Calculated properties

amorphous In-Ga-Zn oxide (In:Ga:Zn = 2:2:1), Ga atom (bonded to 5 O; 2.78 Å from the defect) at interstitial H (charge -1; as H on metal; nearest metals In at 1.9 Å, In at 2.0 Å, Ga at 2.8 Å, Ga at 3.0 Å and In at 3.3 Å) by r2SCAN (remark: not checked against measurements; a learned potential made the glass; usually not the lowest form at this charge; without the cell's charged background, about 0.2 eV higher per unit of positive charge; with the core hole its sign may differ) -> initial-state Ga 1s binding-energy shift (relative to its element's mean in the defect-free film) -0.14 eV, initial-state Ga 1s binding-energy shift (relative to the same atom without the defect) 0.05 eV
InGaZnO4 in a low-density amorphous state at 5.53 g/cm³, Ga atom (bonded to 4 O; to 5 O without the defect; 2.50 Å from the defect) at an O vacancy (charge +2; the missing O was bonded to 2 In and 2 Ga; nearest metals In at 2.3 Å, Ga at 2.5 Å, In at 2.6 Å, Ga at 3.0 Å and Ga at 3.3 Å) by r2SCAN (remark: not checked against measurements; a learned potential made the glass; without the cell's charged background, about 0.2 eV higher per unit of positive charge; with the core hole its sign may differ) -> initial-state Ga 1s binding-energy shift (relative to its element's mean in the defect-free film) 0.64 eV, initial-state Ga 1s binding-energy shift (relative to the same atom without the defect) 0.27 eV
amorphous form of Ga2O3, Ga atom (bonded to 5 O; 3.26 Å from the defect) at interstitial H (charge +1; as a hydroxyl; nearest metals Ga at 2.3 Å, Ga at 2.4 Å, Ga at 2.5 Å, Ga at 2.7 Å and Ga at 3.1 Å) by r2SCAN (remark: not checked against measurements; a learned potential made the glass; without the cell's charged background, about 0.2 eV higher per unit of positive charge; with the core hole its sign may differ) -> initial-state Ga 1s binding-energy shift (relative to its element's mean in the defect-free film) -0.22 eV, initial-state Ga 1s binding-energy shift (relative to the same atom without the defect) 0.06 eV
a-GaZnO (Ga:Zn = 1:5), Ga atom (bonded to 4 O; 2.31 Å from the defect) at an O vacancy holding two H (charge +2; as one H on metal and a hydroxyl; the missing O was bonded to 2 Ga and 1 Zn; nearest metals Ga at 1.4 Å, Zn at 1.9 Å, Ga at 2.3 Å, Zn at 3.6 Å and Zn at 3.6 Å) by r2SCAN (remark: not checked against measurements; a learned potential made the glass; includes a lasting rearrangement of the glass; without the cell's charged background, about 0.2 eV higher per unit of positive charge; with the core hole its sign may differ) -> initial-state Ga 1s binding-energy shift (relative to its element's mean in the defect-free film) -0.10 eV, initial-state Ga 1s binding-energy shift (relative to the same atom without the defect) -0.13 eV
amorphous In-Ga oxide (In:Ga = 1:5), Ga atom (bonded to 5 O; 2.85 Å from the defect) at an O vacancy holding two H (charge 0; as two H on metals; the missing O was bonded to 3 Ga; nearest metals Ga at 2.0 Å, Ga at 2.0 Å, Ga at 2.5 Å, Ga at 3.2 Å and Ga at 3.6 Å) by r2SCAN (remark: not checked against measurements; a learned potential made the glass; with the core hole its sign may differ) -> initial-state Ga 1s binding-energy shift (relative to its element's mean in the defect-free film) 0.19 eV, initial-state Ga 1s binding-energy shift (relative to the same atom without the defect) 0.01 eV
amorphous In-Ga-Zn oxide (In:Ga:Zn = 3:1:1), Ga atom (neighbours O at 1.79, 1.82, 1.83 and 1.90 Å; nearest metal Zn at 3.16 Å), defect-free, quenched sample 4 by r2SCAN (remark: not checked against measurements; a learned potential made the glass) -> initial-state Ga 1s binding-energy shift (relative to its element's mean in the defect-free film) -0.19 eV
a-GaZnO (Ga:Zn = 1:1), Ga atom (bonded to 3 O; to 4 O without the defect; 2.52 Å from the defect) at an O vacancy (charge +2; the missing O was bonded to 2 Ga and 2 Zn; nearest metals Ga at 2.5 Å, Zn at 2.6 Å, Zn at 3.0 Å, Ga at 3.1 Å and Zn at 3.1 Å) by r2SCAN (remark: not checked against measurements; a learned potential made the glass; without the cell's charged background, about 0.2 eV higher per unit of positive charge; with the core hole its sign may differ) -> initial-state Ga 1s binding-energy shift (relative to its element's mean in the defect-free film) 0.68 eV, initial-state Ga 1s binding-energy shift (relative to the same atom without the defect) 0.65 eV
amorphous In-Ga-Zn-O (In:Ga:Zn = 4:2:3), Ga atom (bonded to 4 O; 3.19 Å from the defect) at interstitial H (charge -1; as H on metal; nearest metals Zn at 1.7 Å, Zn at 1.8 Å, In at 2.4 Å, In at 3.2 Å and Ga at 3.2 Å) by r2SCAN (remark: not checked against measurements; a learned potential made the glass; usually not the lowest form at this charge; includes a lasting rearrangement of the glass; without the cell's charged background, about 0.2 eV higher per unit of positive charge; with the core hole its sign may differ) -> initial-state Ga 1s binding-energy shift (relative to its element's mean in the defect-free film) 0.24 eV, initial-state Ga 1s binding-energy shift (relative to the same atom without the defect) -0.03 eV
amorphous In-Ga-Zn-O (In:Ga:Zn = 2:1:2), Ga atom (bonded to 4 O; 3.34 Å from the defect) at an O vacancy holding two H (charge 0; as two H on metals; the missing O was bonded to 3 In and 1 Ga; nearest metals Ga at 1.9 Å, In at 2.3 Å, In at 2.6 Å, In at 2.6 Å and Ga at 3.3 Å) by r2SCAN (remark: not checked against measurements; a learned potential made the glass; with the core hole its sign may differ) -> initial-state Ga 1s binding-energy shift (relative to its element's mean in the defect-free film) -0.04 eV, initial-state Ga 1s binding-energy shift (relative to the same atom without the defect) 0.10 eV
amorphous In-Ga-Zn-O (In:Ga:Zn = 2:1:1), Ga atom (bonded to 4 O; 3.40 Å from the defect) at an O vacancy (charge +2; the missing O was bonded to 2 In and 1 Zn; nearest metals In at 2.5 Å, In at 2.5 Å, Zn at 2.6 Å, Ga at 2.7 Å and Ga at 3.4 Å) by r2SCAN (remark: not checked against measurements; a learned potential made the glass; without the cell's charged background, about 0.2 eV higher per unit of positive charge; with the core hole its sign may differ) -> initial-state Ga 1s binding-energy shift (relative to its element's mean in the defect-free film) -0.14 eV, initial-state Ga 1s binding-energy shift (relative to the same atom without the defect) -0.02 eV
a-GaZnO (Ga:Zn = 1:2), Ga atom (bonded to 4 O; 3.24 Å from the defect) at an O vacancy holding one H (charge -1; as H on metal; the missing O was bonded to 2 Ga and 1 Zn; nearest metals Zn at 1.6 Å, Ga at 1.8 Å, Zn at 3.0 Å, Ga at 3.2 Å and Zn at 3.3 Å) by r2SCAN (remark: not checked against measurements; a learned potential made the glass; metals trap two of the electrons, and in HSE06 such forms are almost never as stable as charge +1; without the cell's charged background, about 0.2 eV higher per unit of positive charge; with the core hole its sign may differ) -> initial-state Ga 1s binding-energy shift (relative to its element's mean in the defect-free film) 0.06 eV, initial-state Ga 1s binding-energy shift (relative to the same atom without the defect) -0.20 eV
amorphous In-Ga-Zn-O (In:Ga:Zn = 1:4:1), Ga atom (bonded to 4 O; 2.34 Å from the defect) at an O vacancy holding one H (charge -1; as H on metal; the missing O was bonded to 3 Ga; nearest metals Ga at 1.5 Å, Ga at 1.6 Å, Ga at 2.1 Å, Ga at 2.7 Å and Ga at 3.4 Å) by r2SCAN (remark: not checked against measurements; a learned potential made the glass; metals trap two of the electrons, and in HSE06 such forms are almost never as stable as charge +1; without the cell's charged background, about 0.2 eV higher per unit of positive charge; with the core hole its sign may differ) -> initial-state Ga 1s binding-energy shift (relative to its element's mean in the defect-free film) -0.28 eV, initial-state Ga 1s binding-energy shift (relative to the same atom without the defect) 0.07 eV
amorphous In-Ga-Zn-O (In:Ga:Zn = 5:1:6), Ga atom (neighbours O at 1.77, 1.82 and 1.83 Å; H at 1.67 Å; nearest metal Zn at 2.86 Å; 1.67 Å from the defect) at an O vacancy holding one H (charge -1; as H on metal; the missing O was bonded to 1 In, 1 Ga and 2 Zn; nearest metals Zn at 1.9 Å, Ga at 1.9 Å, In at 2.2 Å, Zn at 2.3 Å and Zn at 3.4 Å) by r2SCAN (remark: not checked against measurements; a learned potential made the glass; it may ionize in a larger cell; metals trap two of the electrons, and in HSE06 such forms are almost never as stable as charge +1; without the cell's charged background, about 0.2 eV higher per unit of positive charge; with the core hole its sign may differ) -> initial-state Ga 1s binding-energy shift (relative to its element's mean in the defect-free film) 0.07 eV, initial-state Ga 1s binding-energy shift (relative to the same atom without the defect) 0.24 eV
amorphous In-Ga-Zn-O (In:Ga:Zn = 5:1:3), Ga atom (with a share of the trapped electrons; neighbours O at 1.86, 1.91 and 1.94 Å; nearest metal Zn at 2.38 Å; 1.71 Å from the defect) at an O vacancy (charge 0; the missing O was bonded to 2 In, 1 Ga and 1 Zn; nearest metals Ga at 1.7 Å, Zn at 1.7 Å, In at 2.5 Å, In at 3.0 Å and Ga at 3.5 Å) by r2SCAN (remark: not checked against measurements; a learned potential made the glass; with the core hole its sign may differ) -> initial-state Ga 1s binding-energy shift (relative to its element's mean in the defect-free film) -0.27 eV, initial-state Ga 1s binding-energy shift (relative to the same atom without the defect) -0.27 eV
a-GaZnO (Ga:Zn = 5:1), Ga atom (bonded to 5 O; 3.97 Å from the defect) at interstitial H (charge -1; as H on metal; nearest metals Ga at 1.7 Å, Ga at 2.0 Å, Ga at 2.2 Å, Ga at 2.7 Å and Ga at 2.9 Å) by r2SCAN (remark: not checked against measurements; a learned potential made the glass; usually not the lowest form at this charge; without the cell's charged background, about 0.2 eV higher per unit of positive charge; with the core hole its sign may differ) -> initial-state Ga 1s binding-energy shift (relative to its element's mean in the defect-free film) -0.65 eV, initial-state Ga 1s binding-energy shift (relative to the same atom without the defect) -0.26 eV
amorphous In-Ga-Zn oxide (In:Ga:Zn = 1:3:2), Ga atom (bonded to 4 O; 3.81 Å from the defect) at interstitial H (charge +1; as a hydroxyl; nearest metals Ga at 2.4 Å, In at 2.7 Å, In at 2.7 Å, Ga at 3.0 Å and Zn at 3.3 Å) by r2SCAN (remark: not checked against measurements; a learned potential made the glass; without the cell's charged background, about 0.2 eV higher per unit of positive charge; with the core hole its sign may differ) -> initial-state Ga 1s binding-energy shift (relative to its element's mean in the defect-free film) -0.02 eV, initial-state Ga 1s binding-energy shift (relative to the same atom without the defect) 0.04 eV
amorphous In-Ga-Zn-O (In:Ga:Zn = 1:1:2), Ga atom (bonded to 4 O; 2.47 Å from the defect) at interstitial H (charge +1; as a hydroxyl; nearest metals Zn at 2.2 Å, Zn at 2.4 Å, Zn at 2.5 Å, Ga at 2.5 Å and In at 2.7 Å) by r2SCAN (remark: not checked against measurements; a learned potential made the glass; without the cell's charged background, about 0.2 eV higher per unit of positive charge; with the core hole its sign may differ) -> initial-state Ga 1s binding-energy shift (relative to its element's mean in the defect-free film) 0.08 eV, initial-state Ga 1s binding-energy shift (relative to the same atom without the defect) 0.08 eV
a-InGaO (In:Ga = 1:2), Ga atom (bonded to 5 O; 3.84 Å from the defect) at interstitial H (charge -1; as H on metal; nearest metals In at 1.9 Å, In at 1.9 Å, Ga at 2.7 Å, Ga at 2.8 Å and Ga at 3.3 Å) by r2SCAN (remark: not checked against measurements; a learned potential made the glass; usually not the lowest form at this charge; without the cell's charged background, about 0.2 eV higher per unit of positive charge; with the core hole its sign may differ) -> initial-state Ga 1s binding-energy shift (relative to its element's mean in the defect-free film) -0.31 eV, initial-state Ga 1s binding-energy shift (relative to the same atom without the defect) -0.07 eV
amorphous In-Ga-Zn-O (In:Ga:Zn = 2:1:3), Ga atom (bonded to 4 O; 3.77 Å from the defect) at interstitial H (charge -1; as H on metal; nearest metals Zn at 1.7 Å, In at 2.0 Å, Zn at 3.0 Å, In at 3.0 Å and Zn at 3.5 Å) by r2SCAN (remark: not checked against measurements; a learned potential made the glass; usually not the lowest form at this charge; without the cell's charged background, about 0.2 eV higher per unit of positive charge; with the core hole its sign may differ) -> initial-state Ga 1s binding-energy shift (relative to its element's mean in the defect-free film) 0.09 eV, initial-state Ga 1s binding-energy shift (relative to the same atom without the defect) -0.06 eV
amorphous In-Ga-Zn-O (In:Ga:Zn = 2:3:1), Ga atom (with a share of the trapped electrons; neighbours O at 1.85, 1.91 and 1.95 Å; nearest metal In at 2.75 Å; 1.55 Å from the defect) at an O vacancy (charge 0; the missing O was bonded to 2 In, 1 Ga and 1 Zn; nearest metals Ga at 1.6 Å, In at 1.7 Å, Zn at 2.1 Å, In at 2.5 Å and In at 3.5 Å) by r2SCAN (remark: not checked against measurements; a learned potential made the glass; with the core hole its sign may differ) -> initial-state Ga 1s binding-energy shift (relative to its element's mean in the defect-free film) -0.01 eV, initial-state Ga 1s binding-energy shift (relative to the same atom without the defect) 0.16 eV
amorphous In-Ga-Zn oxide (In:Ga:Zn = 3:1:2), Ga atom (neighbours O at 1.83, 1.84, 1.84 and 1.91 Å; nearest metal Zn at 3.03 Å; 2.52 Å from the defect) at interstitial H (charge +1; as a hydroxyl; nearest metals Zn at 2.2 Å, Ga at 2.5 Å, Ga at 2.8 Å, Zn at 2.8 Å and In at 3.0 Å) by r2SCAN (remark: not checked against measurements; a learned potential made the glass; without the cell's charged background, about 0.2 eV higher per unit of positive charge; with the core hole its sign may differ) -> initial-state Ga 1s binding-energy shift (relative to its element's mean in the defect-free film) 0.12 eV, initial-state Ga 1s binding-energy shift (relative to the same atom without the defect) 0.27 eV
a-InGaO (In:Ga = 1:1), Ga atom (bonded to 4 O; 4.00 Å from the defect) at an O vacancy holding one H (charge -1; as H on metal; the missing O was bonded to 1 In and 2 Ga; nearest metals Ga at 1.9 Å, Ga at 2.0 Å, In at 2.2 Å, In at 3.1 Å and Ga at 3.2 Å) by r2SCAN (remark: not checked against measurements; a learned potential made the glass; it may ionize in a larger cell; metals trap two of the electrons, and in HSE06 such forms are almost never as stable as charge +1; without the cell's charged background, about 0.2 eV higher per unit of positive charge; with the core hole its sign may differ) -> initial-state Ga 1s binding-energy shift (relative to its element's mean in the defect-free film) -0.04 eV, initial-state Ga 1s binding-energy shift (relative to the same atom without the defect) 0.02 eV
amorphous In-Ga-Zn oxide (In:Ga:Zn = 1:2:1), Ga atom (bonded to 4 O; 3.33 Å from the defect) at an O vacancy (charge 0; the missing O was bonded to 2 Ga and 1 Zn; nearest metals Zn at 1.6 Å, Ga at 1.6 Å, Ga at 1.6 Å, Ga at 3.1 Å and Ga at 3.3 Å) by r2SCAN (remark: not checked against measurements; a learned potential made the glass; with the core hole its sign may differ) -> initial-state Ga 1s binding-energy shift (relative to its element's mean in the defect-free film) 0.14 eV, initial-state Ga 1s binding-energy shift (relative to the same atom without the defect) -0.12 eV